Computed values

[DFT (PBEsol)] indium gallium aluminum phosphide InGaAl₂P₄ (I4̄2m, No. 121), (100) slab, film 13.9 angstroms in thickness: CBM depth below vacuum = 4.2 eV
[SevenNet-0 (machine-learned potential)] ruthenium copper oxide RuCuO₄ (P2₁/c, No. 14) (remark: without LO-TO splitting): highest phonon wavenumber at q = 0 (without LO–TO splitting) = 640 cm^-1
[DFT (LDA)] intermetallic Ir₃Pt (P4/mmm, No. 123): electronic DOS in a window of about ±0.4 eV centered on the Fermi energy = 1.068 states/eV per atom
[DFT (PBEsol)] lead mercury fluoride Pb₂HgF₆ (Immm, No. 71), (100) slab, film 8.2 angstroms in thickness: CBM depth below vacuum = 3.6 eV
[r²SCAN+rVV10] intermetallic HfTa₂Mn₃ (P4/mmm, No. 123) (remark: doubtful: it includes the strain energy of another functional's geometry): formation energy per atom = -0.1 eV atom⁻¹
[HSEsol] bismuth selenide(0001) surface (R3̄c, No. 167), film 13.0 angstroms in thickness: computed VBM–CBM gap = 1.3 eV [expt.: bulk Bi2Se3 (phase not stated): band gap 0.3 eV (direct)]
[hybrid DFT (HSE06)] Rh7Co2 (P-31m), (0001) surface, 12.8 Å film (remark: not the ground state): electronic DOS in a window of about ±0.2 eV centered on the Fermi energy = 0.535 states/eV per atom, spin polarization ratio near the Fermi energy = -15.15 %, largest local spin magnetic moment μ_spin = 2.493 μB
[DFT (r2SCAN)] CdBaAsF(100) surface (P4/nmm, No. 129), film 13.1 angstroms in thickness (remark: doubtful: it includes the strain energy of another functional's geometry): surface energy γ = 0.7 J/m2
[DFT (r2SCAN)] CuSbS(010) surface (Pnma, No. 62), film 7.9 angstroms in thickness: surface energy γ = 0.4 J/m2
[r²SCAN+rVV10] barium lanthanum oxide BaLa₂O₄ (Fd3̄m, No. 227), Sr replacing Ba (Sr_Ba), 1 out of 4: computed widest band gap in the vicinity of the Fermi level = 3.951 eV, computed gap between the highest occupied and lowest unoccupied levels = 3.951 eV
[DFT (LDA)] YIr4Ga6 (I-42m), (001) surface, 9.2 Å film (remark: doubtful: it includes the strain energy of another functional's geometry): surface energy γ = 2.0 J/m2
[hybrid DFT (HSE06)] LaNiO3 (R-3c), Pd substituting for Ni, 1 in 8: electronic DOS in a window of about ±0.4 eV centered on the Fermi energy = 0.213 states/eV per atom